Computed values

We ran r2SCAN+rVV10 on the band of the Si-N stretch of NH2 bonded to Hf and Si (mixed with the Si-N stretch of NH bonded to Hf and Si; symmetric Si-N stretch of N bonded to Hf and two Si; the higher in wavenumber of 2 such; 2 modes per cell) at the reacting site after the step N-H* + N-HfCl3* → (N)2HfCl2* + HCl (earlier: HfCl4 binds at N-H and loses Cl as HCl) on β-Si3N4(0001) with 6.0 NH2 and 6.0 NH per nm² (1.5 nm² cell) (remark: the product may have lower forms) and found that its ⟨d⟩ of the stretching bonds is 1.751 angstrom, its Cartesian interatomic force constant along the bond is 17.9 eV/Å² and its weight of the assigned motion in the band is 43 %.

We ran rev-vdW-DF2 on the band of the O-H stretch of hydrogen-bonded OH bonded to two Hf (one mode per cell) at the reacting site before the step OH* + MeSO3H → O3SMe* + H2O on OH-covered monoclinic HfO$_2$($\bar{1}$11) (2.3 terminal OH nm⁻², 2.3 bridging OH nm⁻²) (1.3 nm² cell) and found that its ⟨d⟩ of the stretching bonds is 1.012 angstrom.

We ran r2SCAN+rVV10 on the band of the antisymmetric Ge-H stretch of GeH3 bonded to Si (2 modes per cell) at the reacting site after the step Ge2H6(g) → GeH3* + GeH3* (at the two atoms of one dimer (bare Si and bare Sn)) on Si(001)-(2×1) slab with the remaining surface sites passivated by hydrogen (2.4 nm² cell) (remark: the product may have lower forms) and found that its ⟨d⟩ of the stretching bonds is 1.531 angstrom and its Cartesian interatomic force constant along the bond is 15.6 eV/Å².

When the band of the C-H stretch of CH bonded to two C and Mo (one mode per cell) at the reacting site before the step C5H5* → C5H4* + H* (earlier: Cp is adsorbed alone) on adsorbate-free Mo(110) (1.1 nm² cell) is calculated with r2SCAN+rVV10, the ⟨d⟩ of the stretching bonds is 1.081 angstrom and the Cartesian interatomic force constant along the bond is 33.6 eV/Å².

We ran r2SCAN+rVV10 on the band of the symmetric La-O stretch of OH bonded to Hf and two La (mixed with the antisymmetric La-O stretch of O bonded to Hf and three La; skeletal bend at Hf bonded to two Cl and four O; one mode per cell) at the reacting site after the step O-HfCl3* + H2O → O-HfCl2(OH)* + HCl (earlier: HfCl4 binds at O-H and loses Cl as HCl) on hydroxylated hexagonal La$_2$O$_3$(0001) at a coverage of 10.0 OH per nm² (1.2 nm² cell) (remark: one of several forms of this termination; the product may have lower forms) and found that its ⟨d⟩ of the stretching bonds is 2.526 angstrom and its Cartesian interatomic force constant along the bond is 2.6 eV/Å².

We ran rev-vdW-DF2 on the band of the O-H stretch of OH bonded to Ru and Si (one mode per cell) at the reacting site before the step O-Ru(C5H5)* + H2O → O-Ru(OH)* + CpH (earlier: RuCp2 binds at O-H and loses Cp as CpH) on α-cristobalite SiO$_2$(101) surface with 4.9 single silanol groups per nm² (1.6 nm² cell) and found that its ⟨d⟩ of the stretching bonds is 0.974 angstrom.

We ran rev-vdW-DF2 on the band of the C-H stretch of CH3 bonded to N (mixed with the antisymmetric C-H stretch of CH3 bonded to N; the 2nd highest in wavenumber of 4 such; 2 modes per cell) at the reacting site after the step Hf(NMe2)4 → Hf(NMe2)3* + NMe2* on Ru(0001) covered by a quarter monolayer of hcp-hollow O in a (2×2) structure (1.0 nm² cell) (remark: the product may have lower forms) and found that its ⟨d⟩ of the stretching bonds is 1.110 angstrom.

We ran PBEsol on the band of the Ge-H stretch of GeH bonded to three Ge (2 modes per cell) beside the reacting site before the step Si2H6(g) → Si2H5* + H* (at two bonded surface atoms (bare Ge and bare Ge)) on otherwise H-covered Ge(110) (1.4 nm² cell) and found that its ⟨d⟩ of the stretching bonds is 1.555 angstrom.

We ran rev-vdW-DF2 on the band of the Si-O stretch of OH bonded to Si (mixed with the bend of OH bonded to Si; motion of the slab's own bonds; 2 modes per cell) at the reacting site after the step O-H* + SiMe3(NMe2) → O-SiMe3* + HNMe2 on Si$_{0.5}$Ge$_{0.5}$(100) decorated with OH on each dimer's Si atom and H on its Ge atom, zigzag along the row (1.2 nm² cell) (remark: one random arrangement of the alloy; the product may have lower forms) and found that its ⟨d⟩ of the stretching bonds is 1.675 angstrom.

We ran PBEsol on the band of the Al-C stretch of CH3 bonded to Al (mixed with the rock of CH3 bonded to Al; one mode per cell) at the reacting site after the step AlMe3 → AlMe2* + Me* on adsorbate-free Rh(111) (1.0 nm² cell) (remark: the product may have lower forms) and found that its ⟨d⟩ of the stretching bonds is 1.954 angstrom.

We ran PBEsol on the band of the symmetric Si-C stretch of CH3 bonded to Si (one mode per cell) at the reacting site after the step SiMe3(NMe2) → SiMe3* + NMe2* on W(110), with half a layer of O in threefold hollows (2×1) (1.1 nm² cell) (remark: the product may have lower forms) and found that its ⟨d⟩ of the stretching bonds is 1.862 angstrom.

We ran PBEsol on the band of the O-H stretch of hydrogen-bonded OH bonded to two Al (one mode per cell) at the reacting site after the step O-H* + O-Hf(OH)3* → (O)2Hf(OH)2* + H2O (earlier: HfCl4 binds at O-H and loses Cl as HCl, then H2O replaces the grafted group's Cl with OH, releasing HCl (three times)) on OH-terminated α-Al$_2$O$_3$(0001) with 15.3 bridging OH nm⁻² (1.4 nm² cell) (remark: the product may have lower forms) and found that its ⟨d⟩ of the stretching bonds is 0.994 angstrom.

We ran r2SCAN+rVV10 on the band of the Si-O stretch of O bonded to three Mg and Si (mixed with the symmetric Mg-O stretch of O bonded to three Mg and Si; one mode per cell) at the reacting site after the step O-H* + SiMe3(NMe2) → O-SiMe3* + HNMe2 on hydroxylated MgO(111) with 13.1 bridging OH groups per nm² (0.9 nm² cell) (remark: the product may have lower forms) and found that its ⟨d⟩ of the stretching bonds is 1.621 angstrom, its Cartesian interatomic force constant along the bond is 28.1 eV/Å² and its weight of the assigned motion in the band is 73 %.

We ran r2SCAN+rVV10 on the band of the symmetric Co-Cl stretch of Cl bonded to three Co (mixed with the motion of the slab's own bonds; one mode per cell) at the reacting site after the step MoO2Cl2 → MoO2Cl* + Cl* on adsorbate-free Co(0001) (0.8 nm² cell) (remark: the product may have lower forms) and found that its ⟨d⟩ of the stretching bonds is 2.333 angstrom, its Cartesian interatomic force constant along the bond is 3.6 eV/Å² and its weight of the assigned motion in the band is 61 %.

We ran rev-vdW-DF2 on the band of the O-H stretch of hydrogen-bonded OH bonded to Ga (one mode per cell) at the reacting site after the step O-H* + O-AlMe2* → (O)2AlMe* + CH4 (earlier: AlMe3 monomer binds at O-H and loses Me as CH4) on a-InGaZnO$_4$ with 6.9 surface OH sites per nm² (1.2 nm² cell) (remark: one small patch, and a learned potential made the glass; the product may have lower forms) and found that its ⟨d⟩ of the stretching bonds is 0.973 angstrom.

When the band of the Ir-C stretch of CH2 bonded to C and Ir (mixed with the skeletal bend at CH bonded to two C, Ir and Pt; skeletal bend at C bonded to three C and Pt; one mode per cell) at the reacting site after the step Pt(MeCp)Me3 → C9H15Pt* + H* (Pt(MeCp)Me3 dissociates at a C-H bond of the ring's methyl) on bare Ir(111) (1.0 nm² cell) is calculated with r2SCAN+rVV10 (remark: the product may have lower forms), the ⟨d⟩ of the stretching bonds is 2.130 angstrom, the Cartesian interatomic force constant along the bond is 7.2 eV/Å² and the weight of the assigned motion in the band is 35 %.

When the band of the P-Zn stretch of Zn bonded to C and P (mixed with the motion of the slab's own bonds; one mode per cell) at the reacting site after the step Zn(CH3)2(g) + H* → ZnCH3* + CH4(g) (at a surface P atom; with one H on each dimer) on In$_{0.5}$Ga$_{0.5}$P(001)-(2×2) surface covered by H (1.3 nm² cell) is calculated with PBEsol (remark: the product may have lower forms), the ⟨d⟩ of the stretching bonds is 2.249 angstrom.

When the band of the C-H stretch of CH3 bonded to N (the higher in wavenumber of 2 such; 2 modes per cell) at the reacting site after the step SiMe3(NMe2) → SiMe3* + NMe2* on bare InAs(110) (1.6 nm² cell) is calculated with r2SCAN+rVV10 (remark: the product may have lower forms), the ⟨d⟩ of the stretching bonds is 1.103 angstrom and the Cartesian interatomic force constant along the bond is 26.8 eV/Å².

We ran r2SCAN+rVV10 on the band of the antisymmetric Hf-Cl stretch of Cl bonded to Hf (mixed with the antisymmetric In-O stretch of OH bonded to three In; the lower in wavenumber of 2 such; one mode per cell) at the reacting site after the step O-H* + HfCl4 → O-HfCl3* + HCl on In$_2$O$_3$(111) (bixbyite, hydroxylated, 3.4 bridging OH/nm²) (1.8 nm² cell) (remark: the product may have lower forms) and found that its ⟨d⟩ of the stretching bonds is 2.426 angstrom and its Cartesian interatomic force constant along the bond is 8.0 eV/Å².